DFT results

α-quartz SiO2 (space group P3221), Au on Si's site, charge -2, spin 1/2, about C1 symmetry, nucleus: O with 2 Si at 1.61 to 1.62 Å, 3.49 Å from the atom with the most spin | PBEsol on HSE06 geometries | isotropic ¹⁷O hyperfine coupling a: -4.39 MHz | axial ¹⁷O hyperfine coupling b (A∥ = a + 2b): -0.88 MHz | quadrupole coupling eQVzz/h of ¹⁷O: -5.18 MHz | net spin on the atom (in its Voronoi cell): 0.013 electrons
InGaZnO4 (space group P2/m), N on O's site next to N on O's site, with its cations ordered, in its lowest form at each charge | DD-r²SCAN (remark: the supercell may bias an open shell's anisotropy; not checked against measurements) | slope of the formation energy with tensile biaxial strain in the (001) plane (charge +1, Fermi level at the valence band top): 117 meV/% | slope of the formation energy with tensile strain under uniaxial stress along [100] (charge +1, Fermi level at the valence band top): -28 meV/%